First-principles data

Task: estimate the LDA result for the point defect Pb(Mg) in Ba4Mg3 [Cmmm, No. 65] (1-in-12 replacement).
Answer: density of states within about 0.4 eV of the Fermi level 1.154 states/eV per atom

Task: estimate the mBEEF result for the point defect P(Se) (next to 3 Ca and 3 La) in Ca2LaSe3 [P-3m1, No. 164] (1-in-12 replacement).
Answer: density of states within about 0.4 eV of the Fermi level 0.300 states/eV per atom

Q: What does HSE06 give for a neutral As vacancy in BaNbAs [P4/nmm] (48-atom cell)?
A: The density of states within about 0.4 eV of the Fermi level is 0.403 states/eV per atom.

Q: What does HSE06 give for IrO8V2W [Imm2, No. 44]?
A: The density of states within about 0.4 eV of the Fermi level is 0.002 states/eV per atom and the largest spin moment on one atom is 1.555 μB.

Task: estimate the r2SCAN+D3(BJ)-ATM result for B5CSi4Ti10 [Pm, No. 6].
Answer: density of states within about 0.4 eV of the Fermi level 0.437 states/eV per atom

Q: What does r2SCAN give for the point defect Pb(Si) in B2 ruthenium monosilicide (1-in-16 replacement)?
A: The density of states within about 0.4 eV of the Fermi level is 0.175 states/eV per atom.

Q: What does WC give for a neutral N vacancy (next to 3 Al and 1 Ga) in Ga2AlN2P [P3m1] (24-atom cell)?
A: The density of states within about 0.4 eV of the Fermi level is 0.170 states/eV per atom.

Q: What does HSE06 give for Sc substituting for Hf in SrHfPt [P4/nmm] (1 in 8)?
A: The density of states within about 0.4 eV of the Fermi level is 0.756 states/eV per atom.